crystal & symmetry & case & method & remark & specific surface energy [J/m2] \\
\hline
SnHg₃Se₄ & I4̄2m & (100) slab, 12.5 Å film & GGA-PBEsol & - & 0.3 \\
CuBi₃O₆ & P2/m & (110) slab, 6.3 Å film & HSEsol & doubtful: it includes the strain energy of another functional's geometry & 0.3 \\
La₄SnSe₃ & I4/mmm & (100) slab, 12.3 Å film & r²SCAN & - & 0.5 \\
CdHgZnSe3 & Cm & (010) surface, 8.4 Å film & DFT-LDA & doubtful: it includes the strain energy of another functional's geometry & 0.5 \\
Sc₂Pd₂Ge₃ & Cmcm & (110) slab, 7.8 Å film & r2SCAN+SOC & doubtful: it includes the strain energy of another functional's geometry & 1.4 \\
Cs₂OsO₂Cl₄ & I4/mmm & (100) slab, 3.6 Å film & r²SCAN & - & 0.2 \\
BaGa₂Al₄ & Cmmm & (110) slab, 8.6 Å film & GGA-PBEsol & - & 0.8 \\
ordered Ga₀.₇₅Al₀.₂₅P₀.₅Sb₀.₅ & R3m & (112̄0) slab, 8.2 Å film & r²SCAN & - & 0.6 \\
Sc₂As & P6̄2m & (101̄0) slab, 6.3 Å film & GGA-PBEsol & - & 1.3 \\
SrMg2PtGa & I4mm & (100) surface, 6.6 Å film & HSE & doubtful: it includes the strain energy of another functional's geometry & 0.9 \\
MgZrZn₂ & Fm3̄m & (110) slab, 6.9 Å film & AM05 & doubtful: it includes the strain energy of another functional's geometry & 1.6 \\
Ca₂ZnNAs & P2₁/m & (010) slab, 7.6 Å film & N12 & doubtful: it includes the strain energy of another functional's geometry & 0.9 \\
Li4CuNBr2 & Immm & (100) surface, 3.6 Å film & r2SCAN+D4 & - & 0.7 \\
AgCuIn₂S₄ & I4̄2m & (100) slab, 8.5 Å film & r²SCAN & - & 1.0 \\
YMnC2 & P63/mmc & (11-20) surface, 6.7 Å film & HISS & doubtful: it includes the strain energy of another functional's geometry & 1.9 \\
MgZrPdCu & F4̄3m & (110) slab, 6.8 Å film & HSE & doubtful: it includes the strain energy of another functional's geometry & 1.4 \\
Cr2Al3 & P4132 & (001) surface, 12.9 Å film & r2SCAN+rVV10 & doubtful: the cells may be in different spin or electronic states, so their differences needn't come from the stated change & 1.4 \\
ordered Hf₀.₅Ti₀.₅N & P3̄m1 & (101̄0) slab, 3.6 Å film & r²SCAN & - & 2.8 \\
MgPd5Ag4 & P4/mmm & (101) surface, 6.2 Å film & HSE & doubtful: it includes the strain energy of another functional's geometry & 1.3 \\
Ca₂LaAg₂Ge₂ & R3̄m & (112̄0) slab, 11.4 Å film & GGA-PBEsol & - & 1.0 \\
TiTa4Mo5 & P4/mmm & (110) surface, 6.8 Å film & r²SCAN & - & 2.8 \\
BaMoO₄ & P2₁/m & (001) slab, 14.9 Å film & BLYP & doubtful: it includes the strain energy of another functional's geometry & 0.3 \\
IrPtGe₂ & P2₁/m & (001) slab, 18.6 Å film & r²SCAN & - & 1.6 \\
InAu3Sn & Pmmn & (001) surface, 9.8 Å film & PET-OMat-S (machine-learned potential) & - & 0.6 \\
CaMgLa2 & P4mm & (110) surface, 7.8 Å film & HSE & doubtful: it includes the strain energy of another functional's geometry & 0.7 \\
ordered Hf₀.₅Zr₀.₅NbN₂ & P3m1 & (112̄0) slab, 6.1 Å film & GGA-PBEsol & - & 2.7 \\
Mg₂LaAu₄Zn & R3̄m & (101̄0) slab, 5.2 Å film & PET-MAD-S 1.6 (machine-learned potential) & - & 1.0 \\
ZnHfN₂ & I4̄2d & (110) slab, 8.3 Å film & r²SCAN & - & 1.8 \\
anti-K2NiF4-type K₄OBr₂ & - & (100) slab, 10.2 Å film & HSEsol+SOC & doubtful: it includes the strain energy of another functional's geometry & 0.2 \\
ordered Hg₀.₅Zn₀.₅S & Pna2₁ & (010) slab, 11.9 Å film & HSE & - & 0.3 \\
CaIrSn & P4/nmm & (100) surface, 6.6 Å film & DFT-LDA & doubtful: it includes the strain energy of another functional's geometry & 1.2 \\
Fe2Ni3Cu & P4/mmm & (101) surface, 12.1 Å film & PET-OMat-S (machine-learned potential) & - & 2.3 \\